Simulation summary

monoclinic HfO<sub>2</sub>, Br incorporated on the O sublattice, on the 4e site with 3 Hf + 1 O neighbours at a mean 2.19 Å by HSE06 (remark: the host's gap may be too narrow; this method missed its lab check) => (+1/0) charge transition level above the VBM 5.20 eV, (+1/0) charge transition level below the CBM 0.48 eV
Y-substituted polar orthorhombic HfO<sub>2</sub> with Y on 6.25% of cation sites, having compensating vacancies on 1.56% and uncompensated vacancies on 1.56% of its O sites, stress-free, one quasi-random Hf30Y2O62 cell, lowest unconstrained path found for polarization reversal in 32 formula units by HSE06 on r2SCAN+rVV10 geometries => calculated bandgap energy (at the transition state) 2.2 eV
the gas-phase abstraction Al(C2H5)3 + CH3 → Al(CH3CH)(C2H5)2 + CH4 by transition-state theory with Eckart tunneling on ωB97M-V//ωB97X-D3(BJ) => base-10 logarithm of the high-pressure-limit probability of reaction per collision at 100 °C -7.9, base-10 logarithm of the high-pressure-limit probability of reaction per collision at 200 °C -7.1, base-10 logarithm of the high-pressure-limit probability of reaction per collision at 300 °C -6.4, base-10 logarithm of the high-pressure-limit probability of reaction per collision at 400 °C -6.0
bare α-Al<sub>2</sub>O<sub>3</sub>(0001) slab, ordered monolayer of the thiol C8H18S (R-SH → RS* + H*, R = octyl, H* on a surface anion), 5.11 molecules per nm², 1 per cell by optB88-vdW on rev-vdW-DF2 geometries (remark: not checked against measurements) => SAM formation energy per molecule vs the unfunctionalized surface and gas-phase precursor (negative if exothermic) -2.36 eV
the (20-23) twin boundary in WC-type WC by PBEsol + Landauer transport (remark: the same calculation in r2SCAN missed its lab check on pure metals' clean boundaries) => specific resistance 5.07 fΩ m², R̄ 59.9 %, areal Landauer conductance 0.1180 ×10¹⁵ S/m²
the gas-phase reaction MoO2Cl2 + H2 → MoO2HCl + HCl by CCSD(T)//PBE0-D3(BJ) (remark: not checked against measurements) => one-step activation enthalpy at 298 K relative to the separated reactants 145.6 kJ mol⁻¹
a-Ga-Zn-O (cation ratio Ga:Zn = 2:1), Ga atom (bonded to 4 O at 1.79 to 1.88 Å), defect-free, quenched sample 2 by r2SCAN (remark: such values missed their lab check; a learned potential made the glass) => NQCC C_Q for Ga-71 19.1 MHz, asymmetry parameter of the nuclear quadrupole interaction 0.22
freestanding β-phase ZrNCl monolayer with one N atom replaced by Zr by dielectric-dependent range-separated hybrid r2SCAN (remark: depends on the cell's size; the same atoms are lower as another defect; such values missed their lab check) => (0/−1) charge transition level above the VBM 3.90 eV, (0/−1) charge transition level below the CBM -0.02 eV, ε(0/-1) vs. vacuum -4.07 eV
the aqueous oxidation of the Ge-Ge bond of GeH(GeH3)F-GeH3 (a cluster model of germanium) by peracetic acid, 3 further explicit waters, etchant at 1 mol/L, multistep oxidation by r2SCAN-D4/SMD//B3LYP-D4 (remark: this method missed its lab check; ωB97M-V's barriers for Ge and SiGe are far above those from measured etch rates) => effective activation Gibbs energy at 25 °C (maximum rise above the lowest preceding minimum, reactants included) 69.7 kJ mol⁻¹, log10 of the Eyring rate constant per bond (s⁻¹) at 25 °C and 1 M etchant 0.6
isolated neutral K–Xe atom pair, lowest electronic state found, relative to the separate atoms by scalar-relativistic Hartree-Fock (remark: not checked against measurements) => interatomic potential energy U(r) at r = 1.2 Å 102.8 eV, interatomic potential energy U(r) at r = 1.3 Å 74.82 eV, interatomic potential energy U(r) at r = 1.4 Å 55.68 eV, interatomic potential energy U(r) at r = 1.5 Å 41.74 eV, interatomic potential energy U(r) at r = 1.6 Å 31.53 eV, interatomic potential energy U(r) at r = 1.8 Å 17.97 eV
conversion of adsorbed NH<sub>3</sub> and adsorbed bromine into adsorbed NH<sub>2</sub> and adsorbed HBr on Mo(111) by rev-vdW-DF2 (remark: this method missed its lab check) => E<sub>a</sub> relative to separately adsorbed reactants 2.00 eV
RuSi (Pm-3m), freestanding 0.44-nm-thick (100)-oriented thin film, 3 atomic layers, both faces Si-terminated by PBEsol on rescaled r2SCAN geometries (remark: not checked against measurements) => E − E<sub>bulk</sub> per atom (0 K, μ of excess atoms set to that of diamond-cubic Si) 0.686 eV atom⁻¹, surface energy per nominal area at 0 K (excess atoms referenced to diamond-cubic Si) 1.95 J/m2